* methylated amorphous SiO2 (a model of SiOCH), with 2.8 Si-CH3 and 1.4 OH per nm², carrying the product of C-H* + RuO4 → C-(RuO4·H)*, reaction RuO2(OH)(μ-O)* + H2 → RuHO(OH)2(μ-O)*, at a gas pressure of 10 Pa, in a 1.45 nm² simulation cell: transition-state theory on r²SCAN+rVV10 (remark: not checked against measurements; one patch of a glass that a learned potential made; the slab may have a lower form) Arrhenius activation energy of the reaction from the adsorbed state at 250 °C 1.08 eV, log₁₀ of the Arrhenius prefactor for the surface reaction starting from the adsorbed state, in s⁻¹, at 250 °C 10.6, log10 of the first-order rate constant for reaction of the adsorbed species, in s⁻¹, at 250 °C 0.2, log kb (base 10, backward reaction, s⁻¹) at 250 °C -3.8, log10 of the one-way (forward) rate per site in s⁻¹ at 250 °C, with no reverse reaction -7.9
* amorphous Si3N4 film surface with NH2 and NH site densities of 4.3 and 4.3 nm⁻², respectively, reaction [C2H2N3]* + Mo(CO)6 → [C2H2N3]Mo(CO)5* + CO at a full inhibitor layer of 1,2,4-triazole (bound by triazole + NH2* → C2H2N3* + NH3; 3.4 per nm²), less one molecule per cell,, at a gas pressure of 10 Pa, in a 1.16 nm² simulation cell: transition-state theory on optB88-vdW//r²SCAN+rVV10 (remark: not checked against measurements; its edge-sharing tetrahedra may be unusually reactive; one patch of a glass that a learned potential made; the slab has a lower form; with estimated vibrations) Arrhenius activation energy of the reaction from the adsorbed state at 250 °C 1.31 eV, log10 of the first-order rate constant for reaction of the adsorbed species, in s⁻¹, at 250 °C 0.3, log kb (base 10, backward reaction, s⁻¹) at 250 °C 4.2, Arrhenius activation energy of the gaseous product's desorption step, 250 °C 0.26 eV, log10[k_des(product) (s⁻¹)] at 250 °C 11.9, log10 of the reaction probability per impingement at T = 250 °C -8.8